DFT results

According to SOGGA, Sb substituting for Al (site 1 of 2) in rhombohedral Al4C3 (space group R-3m) (1 in 28) has a ΔE_sub of 4.70 eV.